Compound  Space group  Case  Functional  Work function [eV]
Ru6ZrSc5(001) surface  Immm  6.7 Å film  DFT (r2SCAN)  4.22
Ta3V2C5  C2/m  (100) surface, 8.9 Å film  DFT (r2SCAN)  4.19